When the (010) surface of Rb4Hg2O [C2/m] (6.3 Å film) is calculated with GGA-PBEsol, the vacuum work function is 2.1 eV.